DFT results

Ni2Te4I (C2/m); r2SCAN+rVV10; cell volume per atom: 26.1 Å3/atom